DFT results

We ran PBE on the (11-20) surface of Ga2PSb (R3m) (6.2 Å film) and found that its ionisation energy is 4.9 eV.